Calculated properties

Calculations on monoclinic AuCa2Pd [P2_1/m] with r²SCAN yield a real permittivity ε′ at 633 nm of -5.0 and an absorptive part ε_2 of the complex permittivity for 633 nm light of 17.
Calculations on tetragonal Bi2MgSn [I-42d] with r2SCAN+rVV10 yield a real permittivity ε′ at 633 nm of 8.7 and an absorptive part ε_2 of the complex permittivity for 633 nm light of 8.9.